Calculated properties

formula; case; theory; a_iso(¹⁴N) [MHz]; axial part b of the ¹⁴N hyperfine interaction (A∥ = a_iso + 2b) [MHz]; e²Qq/h (¹⁴N) [MHz]; Voronoi spin population of the atom [electrons]
wurtzite aluminum nitride; Sc–Li defect pair (Sc(Al)–Li(Al)), charge -1, spin 1/2, about Cs symmetry, nucleus: N with 3 Al at 1.84 to 1.89 Å, 1 Li at 1.98 Å and 1 Sc at 2.78 Å, 3.35 Å from the atom with the most spin; PBEsol on HSE06 geometries; 1.97; 1.77; 1.04; 0.035